{"compound": "clean GaAs(001)-c(4×4)β, strained by +3.0% in its plane", "system": "neutral Sb atom on As's site, 1.35 nm² cell", "method": "r2SCAN+rVV10", "remark": "this method missed its lab check", "segregation energy from layer 8 to the surface layer, negative if favorable [eV]": -0.72, "segregation energy from the eighth atomic layer to the second atomic layer (a fourfold site next to two anions) (negative if favourable) [eV]": -0.34, "segregation energy from the eighth atomic layer to the second atomic layer (a threefold site next to one anion) (negative if favourable) [eV]": -0.43, "segregation energy from layer 8 to layer 4, negative if favorable [eV]": -0.20, "segregation energy from layer 8 to layer 6, negative if favorable [eV]": 0.03}